Simulation summary

CuFe3(PO4)4 (Pm); r2SCAN+U; mh* (∥ b): 2.5 mₑ; hole mass along the a-axis: 9.7 mₑ
Cs3Al2F9 (P63/mmc); r²SCAN; hole eff. mass (ab plane): 9.2 mₑ